DFT results

PBE run on NbP in P-6m2, (11-20) surface, 6.7 Å film finished: surface energy = 2.30 J/m2
LDA run on (11-20) trigonal NiCuAl₃ surface in P3m1, 8.1 Å thick layer (remark: doubtful: it includes the strain energy of another functional's geometry) finished: surface energy = 1.67 J/m2
PET-OMat-S (machine-learned potential) run on (10-10) NiAs-type nickel(II) telluride surface, 10.3 Å thick layer finished: surface energy = 0.45 J/m2
LDA run on (10-10) hexagonal close-packed lanthanum surface, 15.9 Å thick layer (remark: doubtful: it includes the strain energy of another functional's geometry) finished: surface energy = 0.92 J/m2